First-principles data

[HSE06 ΔSCF on r2SCAN+rVV10 geometries] pristine InP (110) facet, surface In atom (bonded to 3 P, and to Cl of the adsorbate; 0.3 Å below the adsorbate-free surface's top heavy atom) beside reacted SiHCl3 (split into Cl2HSi (on P) and Cl (on In)), coverage = 0.68/nm2 (remark: its lab check passed, but had no case like this; other products may be lower): In 3d5/2 relative binding energy (substrate line set to zero) = 0.10 eV
[r2SCAN+rVV10] a single Ge adatom on monolayer MoTe2 (remark: functionals disagree on its spin): nearest-neighbor Te distance at the saddle point of the minimum-barrier hop = 2.76 Å, height above the topmost atom of the clean surface at the saddle point of the lowest-barrier hop = 2.15 Å, q_Bader at the saddle point of the easiest hop = 0.19 e, absolute Hirshfeld spin moment of the adatom at the saddle point of the easiest hop = 0.94 Bohr magnetons
[DD-r2SCAN] monoclinic hafnium oxide (P21/c, monoclinic), complex of a W-on-Hf substitution and the H interstitial, total spin moment of 1 μB in the +2 charge state and 2 μB in the +1 charge state, with a metastable structure in the +1 charge state (remark: the pair isn't bound at some charges; the host also self-traps holes; from an extrapolated curve; such barriers missed their lab check, and real ones can be far lower): ΔEb for hole capture, q = +1 (classical, from potential energy curves along the configuration coordinate) = 1.71 eV
[RPBE//rev-vdW-DF2] CH3OH* + O* → CH3O* + OH* on Mo(110) predosed to 10.7 O per nm², A = 1.12 nm² (remark: the layer has a lower arrangement that the search missed; the layer rearranges into a higher form than its reference, and a lower one may exist): reaction barrier referenced to the separately adsorbed reactants = 0.91 eV, coverage-induced shift of the transition-state energy from its clean-surface value, both relative to the gas phase = 1.05 eV
[r2SCAN-D4/SMD//B3LYP-D4] aqueous oxidation of the Si-H bond of Si(OH)3-H by peracetic acid with HF, +3 explicit H2O, [preassociated etchant] = 1 M, stepwise oxidation (remark: this method missed its lab check): ΔG‡ at 25 °C (maximum rise in G from the reactants or any prior minimum) = 53.4 kJ/mol, log10(k_Eyring/s⁻¹) per bond at 25 °C with 1 mol/L pre-associated etchant = 3.4
[DFT (PBEsol)] α-cristobalite SiO2(101) surface with 4.9 single silanol groups per nm², band of the O-H stretch of OH bonded to Hf (the lower in wavenumber of 2 such; one mode per cell) at the reacting site after the step O-HfCl2(OH)* + H2O → O-HfCl(OH)2* + HCl (earlier: HfCl4 binds at O-H and loses Cl as HCl, then H2O replaces the grafted group's Cl with OH, releasing HCl), simulation cell of 1.6 nm² (remark: not checked against measurements; the product may have lower forms): integrated IR absorption intensity per cell, polarised along the surface normal = 23 km/mol
[ωB97M-V//ωB97X-D3(BJ)] reaction of TaI5 with HBr to form TaBrI4 and HI in the gas phase: κ_Eckart (highest TS, 100 °C) = 1.2, κ_Eckart (highest TS, 200 °C) = 1.1, κ_Eckart (highest TS, 300 °C) = 1.1, κ_Eckart (highest TS, 400 °C) = 1.1
[PBEsol ΔSCF on r2SCAN+rVV10 geometries] hydroxylated hexagonal La2O3(0001) with a surface OH concentration of 10.0 × 10¹⁴ cm⁻², surface O atom (bonded to 2 H and 2 La; donating an H bond to Cl, donating an H bond to O; 0.2 Å above the adsorbate-free surface's top heavy atom) beside intact adsorbed MoO2Cl2, coverage = 0.83/nm2 (remark: its lab check passed, but had no case like this; one of several forms of this termination; the surface is metastable, as it has a lower form; partly dissociated, with a bond stretched by over 18%; a bond of the surface opens; a little less sure, as it converged slowly): O 1s binding energy (referenced to the vacuum level of the adsorbate-free surface, calibrated to one measured line) = 535.99 eV